DFT results

Ge<sub>3</sub>Si<sub>3</sub>N<sub>8</sub> in C2 was studied in PBEsol, where its mean atomic volume equals 10.4 A^3/atom. Within PBE+D3(BJ), Bi<sub>2</sub>Sb<sub>2</sub>Se<sub>3</sub>Te<sub>3</sub> in R3m (remark: doubtful: the gap is so narrow that the bands may be inverted) is found to have an effective mass of electrons of 0.12 mₑ. Within HSE06@PBE, LaYAl<sub>2</sub>O<sub>6</sub> (lanthanum yttrium aluminum oxide) in R32 (-1% isotropic strain within the (0001) plane) is found to have a theoretical bandgap energy of 6.58 eV. Within PBEsol, Si<sub>2</sub>CGe in P3m1 is found to have a heat of formation of 0.34 eV atom⁻¹. Within HSEsol, In<sub>2</sub>GaAlN<sub>4</sub> (indium gallium aluminum nitride) in P3m1 is found to have a theoretical E<sub>g</sub>^dir of 1.541 eV. CoNiGeSi in P4mm was studied in WC, where its average v<sub>F</sub> equals 3.395 10⁵ m/s. Within PBE, HfWN<sub>2</sub> (hafnium tungsten nitride) in P-6m2 is found to have a N(E) within ~0.2 eV of E<sub>F</sub> of 0.290 states/eV per atom, an average v<sub>F</sub> of 2.657 10⁵ m/s, a Hill shear modulus of 153.3 GPa, a Young's modulus (Voigt–Reuss–Hill average) of 391.6 GPa, a C<sub>11</sub> of 542.7 GPa and a C<sub>12</sub> of 194.8 GPa. SnGe<sub>5</sub>N<sub>8</sub> in R-3m was studied in PBEsol, where its theoretical E<sub>g</sub>^dir equals 1.530 eV. RuCo2Cu in Cm was studied in PBEsol, where its magnetic moment per atom equals 0.87 μ_B/atom. Within PBEsol+D3(BJ), zinc blende ZnS in F-43m (+1.5% isotropic strain within the (110) plane) is found to have a ΔE vs. the undeformed cell of 4.074 meV per atom and an average in-plane stress (tensile positive) of 2.126 GPa. FeCoAl<sub>2</sub>As<sub>2</sub> (iron cobalt aluminum arsenide) in R-3m (-2% isotropic strain within the (11-20) plane) was studied in MACE-MPA-0 (machine-learned potential), where its ΔE vs. the undeformed cell equals 5.031 meV per atom and its average in-plane stress (tensile positive) equals -2.787 GPa. Within LDA, Ti<sub>2</sub>S<sub>3</sub>Se in P-3m1 (remark: doubtful: it includes the strain energy of another functional's geometry) is found to have a heat of formation of -1.56 eV atom⁻¹.